DFT results

Crystal & Space group & Functional & Atomic volume [Å^3/atom] \\
\hline
Mg1 S5 Zn4 & #156 & DFT-HSE06 & 20.5 \\